Calculated properties

1. PdS6Ta2 in C2/m, +1.5% biaxial strain in the (001) plane, other dimensions held: r2SCAN+D3(BJ) (remark: doubtful: the gap is so narrow that the bands may be crossed or inverted) theoretical lowest direct bandgap 0.430 eV
2. SrCd2Br6 in C2/m: LDA theoretical lowest direct bandgap 2.625 eV
3. Hf2S4Se2Sn in P3m1, at 2 GPa: vdW-DF-cx theoretical lowest direct bandgap 1.306 eV
4. pyrite-type GeN2, -3% uniaxial strain along [111]: PBEsol theoretical lowest direct bandgap 3.091 eV